[a collision-limit estimate on ωB97M(2)//PBE0-D3(BJ)] gas-phase reaction GeMeCl3 → GeMeCl2 + Cl (remark: not checked against measurements): maximum possible log10 k∞ at 200 °C, k∞ in s⁻¹ = -26.2, maximum possible log10 k∞ at 300 °C, k∞ in s⁻¹ = -18.5, maximum possible log10 k∞ at 400 °C, k∞ in s⁻¹ = -13.2
[a collision-limit estimate on ωB97M(2)//PBE0-D3(BJ)] the gas-phase reaction LaCp2(NHtBu) → LaCp2 + NHtBu (remark: not checked against measurements): maximum possible log10 k∞ at 200 °C, k∞ in s⁻¹ = -21.9, maximum possible log10 k∞ at 300 °C, k∞ in s⁻¹ = -14.7, maximum possible log10 k∞ at 400 °C, k∞ in s⁻¹ = -9.6
[a collision-limit estimate on PBE0-D3(BJ)] gas-phase reaction [GaH2F]2 → 2 GaH2F (remark: not checked against measurements): maximum possible log10 k∞ at 200 °C, k∞ in s⁻¹ = 1.4, maximum possible log10 k∞ at 300 °C, k∞ in s⁻¹ = 4.3, maximum possible log10 k∞ at 400 °C, k∞ in s⁻¹ = 6.3
[a collision-limit estimate on r²SCAN-D4//PBE0-D3(BJ)] gas-phase reaction ZnH(SiH3) → ZnH + SiH3 (remark: not checked against measurements): maximum possible log10 k∞ at 200 °C, k∞ in s⁻¹ = -12.5, maximum possible log10 k∞ at 300 °C, k∞ in s⁻¹ = -7.3, maximum possible log10 k∞ at 400 °C, k∞ in s⁻¹ = -3.7
[a collision-limit estimate on CCSD(T)//PBE0-D3(BJ)] gas-phase reaction Ru(CO)4(PMe3) → Ru(CO)3(PMe3) + CO (remark: not checked against measurements): maximum possible log10 k∞ at 200 °C, k∞ in s⁻¹ = 3.8, maximum possible log10 k∞ at 300 °C, k∞ in s⁻¹ = 6.5, maximum possible log10 k∞ at 400 °C, k∞ in s⁻¹ = 8.3
[a collision-limit estimate on ωB97M-V//PBE0-D3(BJ)] gas-phase reaction PI → P + I (remark: not checked against measurements): maximum possible log10 k∞ at 200 °C, k∞ in s⁻¹ = -8.1, maximum possible log10 k∞ at 300 °C, k∞ in s⁻¹ = -4.2, maximum possible log10 k∞ at 400 °C, k∞ in s⁻¹ = -1.4
[a collision-limit estimate on ωB97M-V//PBE0-D3(BJ)] gas-phase reaction NbF2 → NbF + F (remark: not checked against measurements): maximum possible log10 k∞ at 200 °C, k∞ in s⁻¹ = -54.4, maximum possible log10 k∞ at 300 °C, k∞ in s⁻¹ = -42.0, maximum possible log10 k∞ at 400 °C, k∞ in s⁻¹ = -33.3
[a collision-limit estimate on r²SCAN-D4//PBE0-D3(BJ)] gas-phase reaction MoCl5(PMe3) → MoCl5 + PMe3 (remark: not checked against measurements): maximum possible log10 k∞ at 200 °C, k∞ in s⁻¹ = 3.6, maximum possible log10 k∞ at 300 °C, k∞ in s⁻¹ = 6.1, maximum possible log10 k∞ at 400 °C, k∞ in s⁻¹ = 7.9